With transition-state theory on ωB97M-V//r2SCAN+rVV10, we obtain for MoO2Cl2 adsorbed on a full inhibitor layer of hexafluoroacetylacetone (enol) (bound by Hhfac + OH* → C5HO2F6* + H2O; 2.7 per nm²) on amorphous Al2O3 with 7.2 OH per nm² (1.11 nm² cell, gas at 10 Pa) (remark: not checked against measurements; one patch of a glass that a learned potential made; the slab has a lower form; with estimated vibrations) a base-10 logarithm of the equilibrium fractional coverage of the intact adsorbate at 400 °C, without reactions of -9.8. Calculations on isopropoxodimethylaluminium adsorbed on a full inhibitor layer of bis(dimethylamino)dimethylsilane (bound by SiMe2(NMe2)2 → SiC6H17N2* + ½ H2; 1.9 per nm²), less one molecule per cell, on bare Ru(0001) slab (1.57 nm² slab cell, gas phase at 10 Pa) with transition-state theory on optB88-vdW//r2SCAN+rVV10 (remark: not checked against measurements; with estimated vibrations) yield a base-10 logarithm of the equilibrium fractional coverage of the intact adsorbate at 250 °C, without reactions of 0.0. With transition-state theory on HSE06-D3(BJ)//r2SCAN+rVV10, we obtain for tetrakis(dimethylamido)hafnium adsorbed on a full inhibitor layer of butanethiol (bound by BuSH + OH* → C4H9S* + H2O; 3.0 per nm²), less one molecule per cell, on hydroxylated ZrO2(-111) in the monoclinic phase, with 4.5 bridging OH/nm² (1.33 nm² slab cell, gas phase at 10 Pa) (remark: not checked against measurements; with estimated vibrations) a base-10 logarithm of the equilibrium fractional coverage of the intact adsorbate at 250 °C, without reactions of -6.3. Calculations on MoCl5 adsorbed on a full inhibitor layer of thiophene (bound by thiophene → C4H4S*; 2.7 per nm²) on bare W(110) (1.48 nm² cell, gas at 10 Pa) with transition-state theory on r2SCAN+rVV10 (remark: not checked against measurements; the adsorbed precursor is ionized, so this holds only at about one per cell; with estimated vibrations) yield a base-10 logarithm of the equilibrium fractional coverage of the intact adsorbate at 400 °C, without reactions of -0.1. Calculations on benzoic acid adsorbed on OH-terminated amorphous SiO2 (4.1 OH nm⁻²) (1.45 nm² slab cell, gas phase at 10 Pa) with transition-state theory on r2SCAN+rVV10 (remark: not checked against measurements; one patch of a glass that a learned potential made; the slab has a lower form) yield a base-10 logarithm of the equilibrium fractional coverage of the intact adsorbate at 250 °C, without reactions of -1.8. With transition-state theory on r2SCAN+rVV10, we obtain for tetrakis(dimethylamido)hafnium adsorbed on a full inhibitor layer of butylamine (bound by BuNH2 → C4H11N*; 1.7 per nm²), less one molecule per cell, on amorphous Si3N4 with surface densities of 4.3 NH2 and 4.3 NH per nm² (1.16 nm² slab cell, gas phase at 10 Pa) (remark: not checked against measurements; one patch of a glass that a learned potential made; the slab has a lower form; with estimated vibrations) a base-10 logarithm of the equilibrium fractional coverage of the intact adsorbate at 250 °C, without reactions of -5.4. Calculations on bis(ethylcyclopentadienyl)ruthenium adsorbed on a full inhibitor layer of methanethiol (bound by MeSH → CH3S* + ½ H2; 6.1 per nm²) on bare Cu(111) slab (1.48 nm² slab cell, gas phase at 10 Pa) with transition-state theory on rev-vdW-DF2//r2SCAN+rVV10 (remark: not checked against measurements; with estimated vibrations) yield a base-10 logarithm of the equilibrium fractional coverage of the intact adsorbate at 250 °C, without reactions of -8.4. Calculations on MoCl5 adsorbed on a full inhibitor layer of aniline (bound by aniline → C6H6N* + ½ H2; 4.5 per nm²) on bare TiN(100) (1.78 nm² cell, gas at 10 Pa) with transition-state theory on r2SCAN+rVV10 (remark: not checked against measurements; it binds more strongly between the inhibitors; its electronic state is in doubt; the adsorbed precursor is ionized, so this holds only at about one per cell; with estimated vibrations) yield a base-10 logarithm of the equilibrium fractional coverage of the intact adsorbate at 400 °C, without reactions of -4.7. With transition-state theory on optB88-vdW//r2SCAN+rVV10, we obtain for MoO2Cl2 adsorbed on a full inhibitor layer of bis(dimethylamino)dimethylsilane (bound by SiMe2(NMe2)2 + H* → SiC4H12N* + C2H7N; 2.0 per nm²), less one molecule per cell, on OH-terminated amorphous TiO2 (4.1 OH nm⁻²) (1.46 nm² slab cell, gas phase at 10 Pa) (remark: not checked against measurements; one patch of a glass that a learned potential made; with estimated vibrations) a base-10 logarithm of the equilibrium fractional coverage of the intact adsorbate at 400 °C, without reactions of -5.5. Calculations on MoCl5 adsorbed on a full inhibitor layer of (dimethylamino)trimethylsilane (bound by SiMe3(NMe2) → SiC5H14N* + ½ H2; 1.8 per nm²), less one molecule per cell, on bare Pt(111) slab (1.67 nm² slab cell, gas phase at 10 Pa) with transition-state theory on optB88-vdW//r2SCAN+rVV10 (remark: not checked against measurements; its electronic state is in doubt; with estimated vibrations) yield a base-10 logarithm of the equilibrium fractional coverage of the intact adsorbate at 400 °C, without reactions of 0.0. With transition-state theory on r2SCAN+rVV10, we obtain for MoCl5 adsorbed on a full inhibitor layer of butylphosphonic acid (bound by BuPO3H2 + OH* → PC4H10O3* + H2O; 3.3 per nm²) on amorphous HfO2 with 6.7 OH per nm² (1.19 nm² cell, gas at 10 Pa) (remark: not checked against measurements; one patch of a glass that a learned potential made; the adsorbed precursor has a lower state, perhaps behind a barrier; with estimated vibrations) a base-10 logarithm of the equilibrium fractional coverage of the intact adsorbate at 400 °C, without reactions of -9.2. With transition-state theory on rev-vdW-DF2//r2SCAN+rVV10, we obtain for (diisopropylamino)silane adsorbed on a full inhibitor layer of (dimethylamino)trimethylsilane (bound by SiMe3(NMe2) → SiC5H14N* + ½ H2; 2.0 per nm²), less one molecule per cell, on bare Mo(110) slab (1.54 nm² slab cell, gas phase at 10 Pa) (remark: not checked against measurements; with estimated vibrations) a base-10 logarithm of the equilibrium fractional coverage of the intact adsorbate at 250 °C, without reactions of 0.0.